Calculated properties

| Crystal | System | Method | Remark | Absolute vacuum-level difference between the two surfaces [eV] |
|---|---|---|---|---|
| a free-standing (010) film of 6 cation layers cut from monoclinic (P21/c) HfO2 | with 1 HCl taken up on each face per 26 Å² cell | PBEsol on r2SCAN+rVV10 geometries | not checked against measurements; sensitive to the arrangement of H | 0.00 |